Computed values

Within rev-vdW-DF2//r2SCAN+rVV10, the reaction OH(surface) + 1/2 F2(g) → F(surface) + 1/2 O2(g) + 1/2 H2(g) on partially F-substituted Si(100)-(2×1) with one OH and one H per dimer and all OH on the same side of the row, 3.4 OH nm⁻² exchanged for F (surface area of 1.18 nm² per cell) (remark: r2SCAN+rVV10 missed its lab check on metals) is found to have a mean differential reaction energy over the range from zero to this coverage of -0.62 eV.
Within rev-vdW-DF2//r2SCAN+rVV10, the reaction OH(surface) + HCl(g) → Cl(surface) + H2O(g) on α-cristobalite SiO2(101) with 4.9 single silanols per nm², after replacing 0.6 OH per nm² by Cl (1.63 nm² cell) (remark: not checked against measurements) is found to have a mean differential reaction energy over the range from zero to this coverage of 0.16 eV.
Within rev-vdW-DF2//r2SCAN+rVV10, the reaction NH2(surface) + 1/2 F2(g) → F(surface) + 1/2 N2(g) + H2(g) on a-Si₃N₄ with mixed NH₂/NH termination (restructured, 3.4 NH₂ groups/nm² exchanged for F) (surface area of 1.16 nm² per cell) (remark: not checked against measurements; its edge-sharing tetrahedra may be unusually reactive; one patch of a glass that a learned potential made) is found to have a mean differential reaction energy over the range from zero to this coverage of -2.69 eV.
The reaction O(surface) + 2 HCl(g) → 2 Cl(surface) + H2O(g) on surface obtained from the bare (111) face of bixbyite-structured Y₂O₃ by exchanging 3.1 O per nm² for 2 Cl apiece (surface area of 1.94 nm² per cell) was studied in rev-vdW-DF2//r2SCAN+rVV10 (remark: not checked against measurements; a rebuilt layer, which a real surface needn't reach), where its mean differential reaction energy over the range from zero to this coverage equals -2.91 eV and its mean reaction energy between 1.5 nm⁻² and this coverage equals -2.39 eV.
The reaction F(g) → F(surface) on germanium (100) surface, initially bare with p(2×2) buckled dimers, with 3.1 × 10¹⁴ F atoms/cm² adsorbed (surface area of 1.28 nm² per cell) was studied in r2SCAN+rVV10 (remark: this method missed its lab check on metals), where its mean differential reaction energy over the range from zero to this coverage equals -4.64 eV.
Within rev-vdW-DF2//r2SCAN+rVV10, the reaction 1/2 Cl2(g) → Cl(surface) on bare TiN(100) following chlorine adsorption, 11.2 × 10¹⁴ cm⁻² Cl added (surface area of 0.71 nm² per cell) (remark: not checked against measurements; a rebuilt layer, which a real surface needn't reach) is found to have a mean differential reaction energy over the range from zero to this coverage of -1.79 eV and a mean reaction energy between 8.4 nm⁻² and this coverage of -1.00 eV.
The reaction 1/2 Cl2(g) → Cl(surface) on Cl-adsorbed Cu(110) (θ = 8.4 Cl/nm², initially adsorbate-free surface) (surface area of 0.72 nm² per cell) was studied in r2SCAN+rVV10 (remark: this method missed its lab check), where its mean differential reaction energy over the range from zero to this coverage equals -2.33 eV and its mean reaction energy between 5.6 nm⁻² and this coverage equals -1.83 eV.
Within HSE06//r2SCAN+rVV10, the reaction OH(surface) + HCl(g) → Cl(surface) + H2O(g) on hydroxylated m-ZrO₂(-111) (4.5 bridging OH nm⁻²) after exchange of 3.0 OH nm⁻² for Cl (surface area of 1.33 nm² per cell) (remark: not checked against measurements) is found to have a mean differential reaction energy over the range from zero to this coverage of -0.49 eV and a mean reaction energy between 1.5 nm⁻² and this coverage of -0.35 eV.
The reaction NH3(g) → N(surface) + 3/2 H2(g) on initially bare Al(111), after adsorbing 1.2 N per nm² (0.83 nm² cell) was studied in RPBE//r2SCAN+rVV10 (remark: r2SCAN+rVV10 missed its lab check; a rebuilt layer, which a real surface needn't reach), where its mean differential reaction energy over the range from zero to this coverage equals 0.23 eV.
The reaction 1/2 F2(g) → F(surface) on initially bare Si0.5Ge0.5(100), with buckled dimers (p(2×2)), after adsorbing 6.5 F per nm² (surface area of 1.23 nm² per cell) was studied in r2SCAN+rVV10 (remark: this method missed its lab check on metals; a rebuilt layer, which a real surface needn't reach; one random arrangement of the alloy), where its mean differential reaction energy over the range from zero to this coverage equals -4.50 eV and its mean reaction energy between 4.9 nm⁻² and this coverage equals -4.54 eV.
The reaction I(g) → I(surface) on I-adsorbed Ir(111) (θ = 11.8 I/nm², initially adsorbate-free surface) (surface area of 0.76 nm² per cell) was studied in r2SCAN+rVV10 (remark: this method missed its lab check; a rebuilt layer, which a real surface needn't reach), where its mean differential reaction energy over the range from zero to this coverage equals -2.12 eV.
Within HSE06//r2SCAN+rVV10, the reaction OH(surface) + HBr(g) → Br(surface) + H2O(g) on amorphous HfO₂ with an initial OH coverage of 6.7 nm⁻², after substitution of 0.8 OH/nm² by Br (surface area of 1.20 nm² per cell) (remark: not checked against measurements; one patch of a glass that a learned potential made) is found to have a mean differential reaction energy over the range from zero to this coverage of -0.76 eV.
The reaction NH2(surface) + HF(g) → F(surface) + NH3(g) on F-substituted AlN(0001) (6.0 NH₂ replaced per nm², top Al initially 75% NH₂-capped and 25% NH₃-capped) (surface area of 1.00 nm² per cell) was studied in r2SCAN+rVV10 (remark: not checked against measurements; the polar slab has an unscreened field), where its mean differential reaction energy over the range from zero to this coverage equals -1.54 eV and its mean reaction energy between 3.0 nm⁻² and this coverage equals -1.44 eV.
Within HSE06//r2SCAN+rVV10, the reaction HCl(g) → HCl(surface, split or whole) on surface of amorphous Al₂O₃, initially clean, with HCl adsorbed at an areal density of 2.7 nm⁻² (surface area of 1.11 nm² per cell) (remark: not checked against measurements; a rebuilt layer, which a real surface needn't reach; one patch of a glass that a learned potential made) is found to have a mean differential reaction energy over the range from zero to this coverage of -1.79 eV and a mean reaction energy between 0.9 nm⁻² and this coverage of -1.53 eV.
The reaction H2S(g) → S(surface) + H2(g) on initially bare NiAl(110), after adsorbing 17.3 S per nm² (0.92 nm² cell) was studied in RPBE//r2SCAN+rVV10 (remark: r2SCAN+rVV10 missed its lab check; a rebuilt layer, which a real surface needn't reach; r2SCAN+rVV10's magnetism here may be an artefact), where its mean differential reaction energy over the range from zero to this coverage equals -0.62 eV.
Within rev-vdW-DF2//r2SCAN+rVV10, the reaction O(surface) + Br2(g) → 2 Br(surface) + 1/2 O2(g) on surface obtained from the bare (111) face of bixbyite-structured In₂O₃ by exchanging 3.4 O per nm² for 2 Br apiece (surface area of 1.78 nm² per cell) (remark: not checked against measurements; a rebuilt layer, which a real surface needn't reach) is found to have a mean differential reaction energy over the range from zero to this coverage of -0.79 eV.
Within r2SCAN+rVV10, the reaction OH(surface) + HCl(g) → Cl(surface) + H2O(g) on hydroxylated MgO(111), with 13.1 bridging OH per nm², after replacing 13.1 OH per nm² by Cl (0.92 nm² cell) (remark: not checked against measurements; a rebuilt layer, which a real surface needn't reach) is found to have a mean differential reaction energy over the range from zero to this coverage of 0.35 eV and a mean reaction energy between 9.8 nm⁻² and this coverage of 0.18 eV.